Simulation summary

ordered Nb<sub>3</sub>Al<sub>0.5</sub>Ga<sub>0.5</sub> in #200, neutral vacancy on the aluminum sublattice, 32 atoms/cell by r2SCAN meta-GGA => DOS within ~0.4 eV of E<sub>F</sub> 1.198 states/eV per atom
ZrNbMn<sub>4</sub>(10-10) slab in #164, 12.5 Å thick by r2SCAN meta-GGA => electron work function 3.90 eV
ordered Sr<sub>0.5</sub>Ca<sub>0.5</sub>Y<sub>2</sub>O<sub>4</sub> in #216 by HSE06 hybrid DFT => density ρ 4.480 g/cm3, mean nearest-neighbour distance 2.286 Å, a 9.677 Å, mean nearest-neighbour (NN) distance of strontium for a coordination number of 4 2.385 Å, mean nearest-neighbour (NN) distance of calcium for a coordination number of 4 2.317 Å
Ti<sub>5</sub>Ge<sub>3</sub> in #193, strontium incorporated on the titanium sublattice (15-fold site), substituted fraction x = 1/20 by HSEsol => DOS within ~0.4 eV of E<sub>F</sub> 0.421 states/eV per atom
SbSeBr in #156 by r2SCAN+D3(BJ) => average volume per atom 29.9 A^3/atom
ordered Sb<sub>2</sub>Se<sub>1.5</sub>Te<sub>1.5</sub> in #8, atomically thin sheet, 2L by DFT-LDA (remark: doubtful) => electron affinity (EA) 4.95 eV
Hf<sub>3</sub>GaC<sub>2</sub> in #194, neutral gallium on the carbon site, 36-atom cell, chemical potentials of the pure elements by DFT (PBEsol) => energy of formation 4.32 eV
YAu<sub>2</sub> in #139, cadmium incorporated on the gold sublattice, substituted fraction x = 1/18 by r2SCAN+D3(BJ)+SOC => DOS within ~0.4 eV of E<sub>F</sub> 0.348 states/eV per atom
CuGa<sub>3</sub>As<sub>2</sub>Se<sub>2</sub> in #115, cobalt incorporated on the copper sublattice, substituted fraction x = 1/4 by GAM => calculated highest occupied to lowest unoccupied eigenvalue gap 0.000 eV
ordered Hf<sub>0.5</sub>Zr<sub>0.25</sub>Ti<sub>0.25</sub>Se<sub>2</sub> in #10, yttrium incorporated on the hafnium sublattice, substituted fraction x = 1/6 by MACE-MPA-0+D3(BJ) (machine-learned potential) => energy of substitution -0.03 eV
laurionite-type SrHOI(010) slab, 8.4 Å thick by HSE06 hybrid DFT => electron affinity (EA) 1.41 eV
ordered Na<sub>2</sub>AgP<sub>0.5</sub>Sb<sub>0.5</sub> in #38, silicon incorporated on the antimony sublattice, substituted fraction x = 1/4 by r2SCAN meta-GGA => cell spin magnetic moment 1 Bohr magnetons, maximum local spin moment 0.247 Bohr magnetons
Ca<sub>2</sub>MgSe<sub>3</sub>(100) slab in #71, 4.0 Å thick by HSE06 hybrid DFT => calculated energy band gap 3.11 eV
Ca<sub>3</sub>SiO<sub>4</sub>Br<sub>2</sub>(010) slab in #2, 14.6 Å thick by r2SCAN meta-GGA => mean nearest-neighbour distance 2.091 Å, extent of the slab's atomic coordinates along the surface normal 14.08 Å, minimum nearest-neighbour distance 1.611 Å
La4AsTe3 in R-3m, (10-10) surface, 6.4 Å film by DFT (PBEsol) => calculated energy band gap 0.00 eV
Ba2SnBiO6 in Fm-3m by TPSS => average volume per atom 15.7 A^3/atom